Computed values

formula & symmetry & case & theory & result \\
\hline
hexagonal SiC & P63mc & substitutional Te on the Si site at the (5,3) triple Shockley stacking fault on the (0001) plane, polytype 4H, Zhdanov numbers along the outward normal of the Si face, net charge 0 & r2SCAN (VASP) & Bader charge of Te at the site nearest the fault plane 1.2 e; minimum Te–C separation for the site nearest the fault plane 2.080 Å; off-center displacement of Te at the site closest to the fault plane 0.31 Å; Bader charge on Te in the bulk-like region far from the fault 1.2 e; distance from Te to its nearest C neighbor in the bulk-like region far from the fault 2.110 Å; Te off-site displacement (far from the fault plane) 0.34 Å \\
cubic Cu & Fm-3m & (100) cleavage with Te replacing Cu atoms at the fracture plane, Γ_Te = 3.92 nm⁻² (1 per 4 primitive 2D cells), cell charge q = 0, cleavage between atomic planes spaced by 1.79 Å, pre-cleavage state with Te in the host & r2SCAN & partial charge on tellurium from Bader analysis -0.10 e; nearest Te–Cu separation 2.527 Å; dilation normal to the plane of the sheet 0.42 Å \\
zincblende CdTe & - & germanium-for-cadmium substitution, charge state 0 & r2SCAN & mean QTAIM charge q(Te) of 4 atoms 2.9 Å from the centre of the defect -0.58 e; mean QTAIM charge q(Cd) of 3 atoms 4.6 Å from the centre of the defect 0.60 e; mean QTAIM charge q(Cd) of 8 atoms 4.7 Å from the centre of the defect 0.60 e; mean QTAIM charge q(Te) of 3 atoms 5.4 Å from the centre of the defect -0.60 e; atoms-in-molecules (AIM) charge of one tellurium atom 5.5 Å from the defect's center -0.60 e \\